Simulation summary

## Pt(CH3)(CO)2 adsorbed on Pt(111)
rev-vdW-DF2 results
remark: a ligand is bound by another atom than usual
d_min(Pt_ads-Pt_surf): 2.73 Å
shortest C-Pt distance (adsorbate C, surface Pt): 2.04 Å
longest Pt-C bond length in the adsorbate: 2.06 Å
longest C-H bond length in the adsorbate: 1.10 Å
longest C-O bond length in the adsorbate: 1.23 Å
Pt–O bond length in the adsorbate: 2.33 Å